First-principles data

InGaSeTe, two-dimensional structure, two layers, parallel, Se over Ga by HSE06@PBE (remark: doubtful) → electron affinity (EA) 3.49 eV
Bi2SeTe2, sheet by PBE+D3(BJ) (remark: doubtful) → electron affinity (EA) 4.71 eV
InGaS2, two-dimensional structure, two layers, turned 180°, S over S by PBE+rVV10L (remark: doubtful) → electron affinity (EA) 4.92 eV
BiSbS3, two-dimensional structure, two layers, parallel, S over S by LDA → electron affinity (EA) 5.35 eV
molybdenum disulfide, two-dimensional structure, two layers, turned 180°, S over S by r2SCAN+rVV10 → electron affinity (EA) 4.23 eV
molybdenum ditelluride, two-dimensional structure, two layers, turned 180°, Te over Te by GGA-PBE → electron affinity (EA) 3.70 eV
SnBiSbTe4, two-dimensional structure, two layers, turned 180°, Te over a deeper Te by WC → electron affinity (EA) 4.42 eV
InTe, sheet, two layers, turned 180°, Te over Te by LDA → electron affinity (EA) 4.14 eV
GaTe, sheet, two layers, parallel, Te over a hollow by PBE+D3(BJ) (remark: doubtful) → electron affinity (EA) 3.94 eV
bismuth telluride, two-dimensional structure by LDA → electron affinity (EA) 4.57 eV
tin disulfide, two-dimensional structure, two layers, parallel, S over a deeper S by HSE06@PBE → electron affinity (EA) 4.99 eV
MnBi2Te4, two-dimensional structure, two layers, parallel, Te over a deeper Te by PBE+D3(BJ) → electron affinity (EA) 4.10 eV
gallium selenide, two-dimensional structure by PBEsol+D3(BJ) → electron affinity (EA) 3.45 eV
WSeTe, two-dimensional structure, two layers, parallel, Te over Se by optB88-vdW (remark: doubtful) → electron affinity (EA) 4.82 eV
tungsten disulfide, two-dimensional structure, two layers, turned 180°, S over W by LDA → electron affinity (EA) 4.21 eV
indium monoselenide, two-dimensional structure, two layers, turned 180°, Se over Se by PBE+D3(BJ) → electron affinity (EA) 4.51 eV
tungsten ditelluride, two-dimensional structure, two layers, turned 180°, Te over W by rev-vdW-DF2 → electron affinity (EA) 3.85 eV
lead iodide, two-dimensional structure by HSE03 → electron affinity (EA) 3.62 eV
zirconium disulfide, two-dimensional structure, two layers, parallel, S over S by rev-vdW-DF2 → electron affinity (EA) 5.57 eV
PbHgTe2, two-dimensional structure, two layers, parallel, Te over a hollow by rev-vdW-DF2 (remark: doubtful) → electron affinity (EA) 4.98 eV
Bi2S3, sheet by LDA → electron affinity (EA) 5.61 eV
BiInSeTe2, two-dimensional structure, two layers, parallel, Te over In by PBEsol+D3 (remark: doubtful) → electron affinity (EA) 5.28 eV
BiSbTe3, two-dimensional structure by PBE+D3(BJ) (remark: doubtful) → electron affinity (EA) 4.20 eV
PbSb2Te4, sheet, two layers, parallel, Te over a deeper Te by rev-vdW-DF2 → electron affinity (EA) 4.57 eV
InGaTe2, two-dimensional structure by PBEsol+D4 (remark: doubtful) → electron affinity (EA) 3.83 eV
MoSeTe, two-dimensional structure, two layers, parallel, Te over Mo by PBE+SOC (remark: doubtful) → electron affinity (EA) 4.77 eV
InGaSSe, two-dimensional structure, two layers, turned 180°, S over Se by r2SCAN+D3(BJ) (remark: doubtful) → electron affinity (EA) 3.85 eV
WSTe, two-dimensional structure, two layers, parallel, S over W by PBE+D3(BJ) (remark: doubtful) → electron affinity (EA) 3.01 eV
InGaSe2, two-dimensional structure by PBE+D3 (remark: doubtful) → electron affinity (EA) 4.24 eV
tungsten diselenide, two-dimensional structure, two layers, parallel, Se over Se by GGA-PBE → electron affinity (EA) 3.49 eV
AsSbSe2Te, two-dimensional structure, two layers, turned 180°, Se over Te by vdW-DF-cx (remark: doubtful: the k-points may have missed a band edge, or a crossing of bands) → electron affinity (EA) 4.86 eV
Al2SeS, two-dimensional structure, two layers, parallel, Se over S by PBE+D3(BJ) (remark: doubtful) → electron affinity (EA) 4.12 eV